Simulation summary

Q: What does DFT (PBEsol) give for rhombohedral Ga2NP (R3m) ((0001) in-plane biaxial strain of -3%)?
A: The E_strain is 21.46 meV per atom and the mean biaxial stress (tension positive) is -7.574 GPa.

Task: estimate the hybrid DFT (HSE06) result for Rb2CuAgZn2Se4 (C2/m) (remark: doubtful: the cell and its end members may not have kept one structure).
Answer: ΔE_mix vs. Cmme RbAgZnSe2 and Cmme RbCuZnSe2 -0.316 meV per atom

Q: What does DFT (LDA) give for HfNb2N (P4/nmm) (remark: doubtful: the average over energy may be far from the value at the Fermi level itself, and can even change the other way)?
A: The mean density of states in a window of roughly ±0.2 eV centred on EF is 0.817 states/eV per atom.

Task: estimate the DFT (r2SCAN) result for MoPt3 (P63/mmc).
Answer: D_calc 18.55 g/cm^3, mean NN distance 2.707 Å, lattice parameter along the a axis 5.527 Å, unit-cell parameter c 4.610 Å and Pt–neighbour distance averaged over the 12 closest atoms 2.788 Å

Q: What does PET-MAD-S 1.6 (machine-learned potential) give for tetragonal AgGaHf4 (I422)?
A: The mean atomic volume is 20 Å³ per atom.

Task: estimate the DFT (PBEsol) result for tetragonal CuMgZr (P4/nmm) (constrained to the MgZrAg lattice).
Answer: basal-plane ρe-ph at room temperature 19.36 uOhm cm, c-axis ρe-ph at room temperature 25.52 uOhm cm, dimensionless electron–phonon coupling λel-ph 0.314 and electronic mean free path at room temperature 8.769 nm

Task: estimate the PET-OMat-S (machine-learned potential) result for rhombohedral CSn3 (R-3m).
Answer: mean atomic volume 24 Å³ per atom

Task: estimate the DFT (r2SCAN) result for Cu3Ni4Ge2 (P-3m1) (remark: without LO-TO splitting).
Answer: highest-frequency Γ mode without LO–TO splitting 253 cm-1